DFT results

Formula  Space group  Method  Result
F4 Ir1  Fdd2  r²SCAN  spontaneous magnetization 0.18 T
Ge1 In1 Mg2  P2_1/m  r²SCAN  C46 -3.7 GPa